Calculated properties

DFT (PBEsol) run on (101) surface of α-cristobalite SiO2 with 4.9 Q³ silanols/nm², band of the O-H stretch of weakly hydrogen-bonded OH bonded to Si (2 modes per cell) at the reacting site before the step O-Ru(C5H5)* + HCOOH → O-Ru(O2CH)* + CpH (earlier: RuCp2 binds at O-H and loses Cp as CpH), 1.6 nm² surface cell (remark: such values missed their lab check in r2SCAN+rVV10) finished: harmonic wavenumber (intensity-weighted mean) = 3482 cm-1